Simulation summary

## homogeneous gas-phase protolytic reaction between In(CH$_{3}$O)$_{2}$F and CH$_{3}$OH producing In(CH$_{3}$O)$_{3}$ and HF
collision-limit rate theory on ωB97M-V//ωB97X-D3(BJ) results
remark: this method missed its lab check on rates; no saddle was found, and the real rate may be far lower
log10 of an upper bound on the fraction of collisions that lead to reaction at 100 °C in the high-pressure limit: -6.3
log10 of an upper bound on the fraction of collisions that lead to reaction at 200 °C in the high-pressure limit: -5.3
log10 of an upper bound on the fraction of collisions that lead to reaction at 300 °C in the high-pressure limit: -4.6
log10 of an upper bound on the fraction of collisions that lead to reaction at 400 °C in the high-pressure limit: -4.1

## gas-phase protolysis ScCp2Cl + HI → ScCp2I + HCl
collision-limit rate theory on ωB97M-V//ωB97X-D3(BJ) results
remark: this method missed its lab check on rates; no saddle was found, and the real rate may be far lower
log10 of an upper bound on the fraction of collisions that lead to reaction at 100 °C in the high-pressure limit: -0.7
log10 of an upper bound on the fraction of collisions that lead to reaction at 200 °C in the high-pressure limit: -0.6
log10 of an upper bound on the fraction of collisions that lead to reaction at 300 °C in the high-pressure limit: -0.6
log10 of an upper bound on the fraction of collisions that lead to reaction at 400 °C in the high-pressure limit: -0.6

## gas-phase ligand metathesis Hf(N(CH$_{3}$)$_{2}$)4 + Al(CH$_{3}$)$_{3}$ → Hf(N(CH$_{3}$)$_{2}$)3(CH$_{3}$) + Al(N(CH$_{3}$)$_{2}$)(CH$_{3}$)$_{2}$
collision-limit rate theory on ωB97M-V//ωB97X-D3(BJ) results
remark: not checked against measurements; no saddle was found, and the real rate may be far lower; one step's saddle wasn't found in DFT; the pair may be trapped as a complex
log10 of an upper bound on the fraction of collisions that lead to reaction at 100 °C in the high-pressure limit: -0.8
log10 of an upper bound on the fraction of collisions that lead to reaction at 200 °C in the high-pressure limit: -0.6
log10 of an upper bound on the fraction of collisions that lead to reaction at 300 °C in the high-pressure limit: -0.5
log10 of an upper bound on the fraction of collisions that lead to reaction at 400 °C in the high-pressure limit: -0.4